DFT (r2SCAN) run on Ga8Ge (space group I4/mmm, #139) finished: V/N = 18.0 Å^3/atom
G0W0 from r²SCAN (with r²SCAN's spin-orbit coupling added) run on orthorhombic zinc germanium nitride finished: calculated minimum direct band gap (G0W0+SOC) = 3.45 eV, calculated G0W0+SOC direct–fundamental gap difference = 0.00 eV